DFT results

DFT (r2SCAN) run on W3Mo [Fm-3m], neutral W vacancy (next to 4 Mo and 4 W), 32-atom cell (remark: doubtful) finished: mean density of states in a window of roughly ±0.4 eV centred on EF = 0.450 states/eV per atom